With r2SCAN meta-GGA, we obtain for BaAu2O4 in I4_1/a, no. 88 a formation energy of -1.2 eV per atom. With r2SCAN meta-GGA, we obtain for TaWZn4 in F-43m, no. 216 a states at the Fermi level of 0.33 per eV per atom.